Calculations on an In atom (bonded to 6 O at 2.07 to 2.37 Å) in amorphous InZnO_x (In/Zn = 1/3) (quenched structure 6, no defects) with r2SCAN with semicore states (remark: such values missed their lab check, which had only other elements; a learned potential made the glass) yield a quadrupole coupling constant C_Q of ¹¹⁵In of -237 MHz. With harmonic transition-state theory on r2SCAN+rVV10//rev-vdW-DF2, we obtain for the reaction Pt(CH3)3(Cp)* → Pt(CH2)(CH3)2(Cp)* + H* on Si-terminated PtSi(011) (axes b < a < c) precovered with 5.7 I per nm² (cell cross-section 1.58 nm^2) (remark: the same calculation in rev-vdW-DF2 missed its lab check on clean surfaces' barriers; the surface itself rearranges; may be too fast, as any rise to the separated fragments isn't counted) a log₁₀ of the forward rate constant k_f (s⁻¹) at 200 °C of -13.8, a log₁₀ of the forward rate constant k_f (s⁻¹) at 300 °C of -9.4 and a log₁₀ of the forward rate constant k_f (s⁻¹) at 400 °C of -6.3. With r2SCAN+rVV10, we obtain for a bilayer of GaSe-type In2SeTe (Se-In-In-Te from the bottom) with its upper layer shifted 7/12 of the cell's long diagonal from AbbA AbbA stacking (sites lettered from the bottom, anions in capitals, AbbA BccB is at 1/3) (remark: not checked against measurements) a ΔE_stack w.r.t. AbbA BccB of 14.05 meV per unit cell, a d_int (distance between the layers' facing atomic planes) of 3.339 Å and an electrostatic potential difference (vacuum above minus vacuum below) of 520.4 mV. With GGA-PBEsol, we obtain for the band of the rock of CH3 bonded to C (the 2nd highest in wavenumber of 5 such; 4 modes per cell) at the reacting site after the step Si-H* + Mo(NtBu)2(NMe2)2 → Si-Mo(NtBu)2(NMe2)* + HNMe2 on (2×1)-reconstructed Si(100) surface with each dimer atom capped by a single H (supercell cross-section 1.2 nm²) (remark: not checked against measurements; the product may have lower forms) an IR intensity per cell with the field normal to the surface of 0.2 km/mol. With HSE, we obtain for the arsenic dangling bond backed by two gallium atoms in the vicinity of the interface of Al2O3 with arsenic-terminated GaAs(001) (0.7 Å into the GaAs from interface 1, the upper As-terminated (001) face of GaAs against Al2O3, total charge 0, reaction: As-H → H in one of that atom's back bonds) (remark: one path at one site in one model; the bonds that change differ from those named; the products have a lower arrangement; not checked against measurements) a reverse activation energy of 0.08 eV and an energy of the final state relative to the initial state of 1.61 eV. Calculations on a shorted metal-ferroelectric-metal structure of Pca2_1 Hf0.5Zr0.5O2(001) with Mo(110) as top and bottom electrodes (8 cation planes thick, ordered alloy, bcc Mo strained to fit the film, abrupt single-domain model, polarization counted from cubic fluorite, with Mo in place of all the outermost cations and 1 O added for each outermost cation at its top interface, polarized toward the top interface) with PBEsol on r2SCAN+rVV10 geometries (remark: not checked against measurements) yield an out-of-plane electric field E_film (negative if opposed to the polarization P) of 3.5 MV/cm. With DD-r2SCAN, we obtain for Nb on Al's site in α-Al2O3 in R-3c (net spin 2 μB at charge 0 and 3 μB at charge -1) (remark: such values missed their lab check) a photon energy of vertical emission on electron capture at charge 0, if radiative of 1.84 eV, a vertical photoionisation energy for electron release from charge state -1 of 4.14 eV, a vertical emission energy for radiative hole capture at charge state -1 of 6.01 eV and a vertical optical transition energy for hole ionization at q = 0 of 8.31 eV. Calculations on SiF3N(CH3)2* scission to SiF2N(CH3)2* + F* on Si-terminated ZrSi2 (021) (axis convention c < a < b) with harmonic transition-state theory on RPBE//rev-vdW-DF2 yield a log10 of the reverse reaction rate per site in s⁻¹ at unit coverages and 300 °C of 3.1 and a log10 of the reaction probability per incident gas molecule at 300 °C of -12.6. Calculations on aqueous W–N bond scission via acid hydrolysis with H3O⁺ in a WO2(OH)-NHWO2OH cluster representing the oxidized surface of tungsten nitride (explicit solvation by 3 extra waters, 1 molar etchant, hydrolytic mechanism) with ωB97M-V/C-PCM//B3LYP-D4 (remark: this method missed its lab check; the change with temperature is unreliable; the metal has fewer neighbors than in many solids, so may react far more easily than its film; the metal may hold too few waters; ωB97M-V's barriers on metals are below measured ones; forms with a further bridge, which can be much lower, were left out) yield a log10 of the per-bond transition state theory rate in s⁻¹ at 80 °C in 1 M etchant of 4.9 and a log10 of the per-bond transition state theory rate in s⁻¹ at 160 °C in 1 M etchant of 6.3. With r2SCAN+rVV10, we obtain for the band of the antisymmetric Hf-O stretch of OH bonded to two Hf (3 modes per cell) at the reacting site after the step O-H* + HfCl4 → O-HfCl3* + HCl on hydroxylated monoclinic HfO2(001), with 7.6 bridging OH per nm² (1.1 nm² cell) (remark: the product may have lower forms; less sure, as it couples to atoms that were held) a contribution of the assigned motion to the band of 39 %. With r2SCAN+rVV10, we obtain for an antiparallel bilayer of H-WTe2 on ZrS2 sliding from AbC AcA to AbC BaB stacking (atomic planes listed from the bottom, A/B/C for anions, layers strained to share one in-plane unit cell) (remark: not checked against measurements) a lattice parameter of 3.604 Å, an equi-biaxial in-plane strain ε_∥ in ZrS2 of -1.99 % and a biaxial strain of the H-WTe2 layer of 1.78 %. Calculations on an O atom (neighbours Ga at 1.83 Å (which has 4 O), Ga at 1.89 Å (4 O), Zn at 1.93 Å (4 O)) in amorphous Ga-Zn oxide (Ga:Zn = 1:2) (defect-free, quenched sample 3, 1 eV broadening, energy scale calibrated to ZnO's measured peak) with LAK with a full core hole on r2SCAN geometries (remark: such values missed their lab check; a learned potential made the glass) yield a X-ray absorption onset E_onset at the O K edge (0.25 Mb criterion) of 532.26 eV, an O K-edge XAS centroid (528–548 eV) of 538.82 eV, a X-ray absorption peak energy E_p (O K edge, 1st of 3 peaks) of 535.1 eV, a position of the 2nd of 3 oxygen K-edge absorption peaks of 536.9 eV and an O K-edge photoabsorption peak location (no. 3 of 3) of 543.3 eV. With harmonic transition-state theory on RPBE//rev-vdW-DF2, we obtain for the elementary step TiF4(ads) + SiI3(ads) → TiF3(ads) + SiFI3(ads) on Si/Ti-terminated C54 TiSi2(131) (a < b < c axis setting) (remark: only an estimate, as no saddle converged) a common logarithm of the rate constant of the forward reaction in s⁻¹ per site, at 200 °C and unit coverages of -6.4, a common logarithm of the rate constant of the forward reaction in s⁻¹ per site, at 300 °C and unit coverages of -3.1 and a common logarithm of the rate constant of the forward reaction in s⁻¹ per site, at 400 °C and unit coverages of -0.8. With transition-state theory on ωB97M-V//r2SCAN+rVV10, we obtain for the reaction Al(CH3)2* → AlCH3* + CH3* (decomposition of an adsorbed fragment; the group's CH3 moves to a surface Al atom that is bonded to its site, and its Al atom bonds to a surface As atom that is two bonds from its site) at two bonded surface atoms (Al-CH3 and As-Al(CH3)2) on otherwise adsorbate-free AlAs(110) surface (periodic surface cell, 1.36 nm²) (remark: r2SCAN+rVV10 missed its lab check on barriers; the surface rearranged as it relaxed; this method's largest rise lies between other states) a log10 k_IS→TS (k in s⁻¹, IS = start of the path) at 400 °C of 11.0, a log10 k_IS→TS (k in s⁻¹, IS = start of the path) at 550 °C of 11.4 and a log10 k_IS→TS (k in s⁻¹, IS = start of the path) at 700 °C of 11.7. Calculations on titanium cluster (n = 5) on a bare RuAl(110) substrate (unreacted with the surface) with r2SCAN+rVV10 (remark: this method missed its lab check; the slab's magnetism may be an artefact) yield a heaped or upright form energy, taken relative to the flat-lying form of 3.04 eV. Calculations on the second transition state in the aqueous cleavage of the Si-O bond of Si(OH)3-OH by water (helped by NH4⁺) (3 further explicit waters, etchant at 1 mol/L, associative path; at this point: Si-O breaks and H transfer) with B3LYP-D4/C-PCM yield an interatomic distance r(Si-O) for the bond to the departing group of 1.895 Å and an imag. freq. (abs. value) of 512 cm^-1. Calculations on the band of the antisymmetric Co-O stretch of O bonded to three Co and Mo (one mode per cell) at the reacting site after the step MoOCl4 → MoOCl3* + Cl* on clean Co(0001) surface (supercell cross-section 0.8 nm²) with GGA-PBEsol (remark: such values missed their lab check in r2SCAN+rVV10; the product may have lower forms) yield a vibrational frequency in the harmonic approximation of 344 cm^-1. With r2SCAN with a full core hole, we obtain for an O atom (neighbours Ga at 1.84 Å (which has 4 O), Ga at 1.85 Å (4 O), Zn at 2.01 Å (4 O)) in amorphous indium gallium zinc oxide with an atomic ratio of In:Ga:Zn = 1:1:2 (non-defective cell, melt-quench realization 7, spectrum broadened by 1 eV, photon energies calibrated using the experimental ZnO peak) (remark: not checked against measurements; a learned potential made the glass) an oxygen K-edge photoabsorption cross section at peak 1 of 4 of 1.14 Mb, a X-ray absorption cross-section σ at the 2nd of 4 O K-edge peaks of 1.03 Mb, an O K-edge XANES intensity at the top of peak 3 of 4 (as a cross section) of 0.41 Mb and an O K-edge XAS peak cross-section (peak 4 of 4) of 0.42 Mb. Calculations on monoclinic P21/c Hf0.5Zr0.5O2 co-doped with Sc (9.38%) and V (9.38%) on the cation sublattice (stress-free, Hf13Zr13Sc3V3O64 SQS supercell, one configuration) with r²SCAN (remark: not checked against measurements) yield a min(a_pc, b_pc, c_pc) of 5.104 Å, an intermediate pseudo-cubic cell parameter of 5.137 Å and a length of the longest pseudocubic cell edge of 5.345 Å. With RPBE//r2SCAN+rVV10, we obtain for the etch step PF3(g) → F (on 2 Ga) + PF2 (on 1 Ga and 1 O), with the surface's Ga-O parted (PF3 breaking its P-F bond) on clean (010) face of beta-Ga2O3 (supercell cross-section 1.37 nm²) (remark: not checked against measurements; the path starts from an adduct; the saddle covers only a later part of the step; the surface is metastable, as it has a lower form) an E_a (from the adsorbed state) of 0.16 eV and a transition-state energy relative to the separated reactants of 0.06 eV. With r²SCAN, we obtain for the O atom (of those within 4 Å) whose 1s level changes most at interstitial H (charge -1) in amorphous InZnO_x (In/Zn = 5/1) (remark: such values missed their lab check; a learned potential made the glass; some sites aren't minima in HSE06; some sites include a lasting rearrangement of the glass; most sites probably have a lower form) an average magnitude of C_Q = e²qQ/h for ¹⁷O across 30 sites of 3.35 MHz, a minimum magnitude of the ¹⁷O quadrupolar coupling constant C_Q over 30 sites of 1.50 MHz, a maximum magnitude of the ¹⁷O quadrupolar coupling constant C_Q over 30 sites of 5.80 MHz, a ¹⁷O NQCC (C_Q) magnitude scatter (1σ, N = 30 sites) of 1.30 MHz, an average of abs(C_Q) for oxygen-17 over the 11 sites where it is bound to 3 In of 4.31 MHz and a 9-site mean of the magnitude of C_Q = eQV_zz/h for O-17 bound to 3 In and 1 Zn of 2.63 MHz. With HSE06 on r2SCAN geometries, we obtain for a Ga atom (bonded to 6 O; 3.94 Å from the defect) at an O vacancy (charge 0; the missing O was bonded to 2 In and 2 Ga; nearest metals In at 1.7 Å, Ga at 1.7 Å, In at 2.1 Å, Ga at 2.9 Å and Ga at 3.6 Å) in amorphous InGaO_x (In/Ga = 2/1) (remark: such values missed their lab check; a learned potential made the glass; includes a lasting rearrangement of the glass) a ⁷¹Ga QCC (C_Q) of 22.0 MHz. Calculations on a C atom (in CH3Ga; bonded to 3 H and Ga) of reacted GaMe3 (split into CH3Ga (on Ta) and 2 × CH3 (on Ta)) on clean Ta(110) surface (adsorbate coverage of 0.81 per nm²) with PBEsol ΔSCF on r2SCAN+rVV10 geometries (remark: not checked against measurements; other products may be lower; a charge-transfer final state, so the main line may lie higher) yield a ΔBE(C 1s) vs. C bonded to 3 H and Ga in GaMe3(g) (adsorbate-free surface work function added) of -0.98 eV. Calculations on thermal AB-cycle ALD of TaSi2 (A = TaF5, B = SiH2Cl2) on Si-terminated TaSi2(10-12) (doses: 10 Pa for 2 s then 100 Pa for 10 s, with 5 s purges) with a mean-field microkinetic model on r2SCAN+rVV10//rev-vdW-DF2 (worse than guessing on published processes) (remark: this model missed its lab check; some by-products' volatility is assumed; saturation is unsure, as dense layers rebuild the surface; no growth of TaSi2; that may be false, as this functional puts deposition too far uphill) yield a net Si atom uptake per ALD cycle at 100 °C of 0.0071 atoms/nm².